With r²SCAN+rVV10, we obtain for I4/mmm TiAl3(112) on F-43m ZnS(110) a smallest cross-interface atomic separation of 2.42 Å and an interface dipole barrier of -0.303 eV. With r²SCAN+rVV10, we obtain for Fm-3m Cu(110) grown on Pnma Sr3SiO(100) a smallest cross-interface atomic separation of 2.41 Å and an interface dipole barrier of 2.45 eV. With r²SCAN+rVV10, we obtain for P4_2/mnm TaO2(100) grown on P6_3/mmc BN(0001) a smallest cross-interface atomic separation of 3.01 Å and an interface dipole barrier of -0.00301 eV. With r²SCAN+rVV10, we obtain for Pnnm PtGe2(101) grown on Fm-3m MgO(100), coincidence cell 2 a smallest cross-interface atomic separation of 2.01 Å and an interface dipole barrier of 1.17 eV.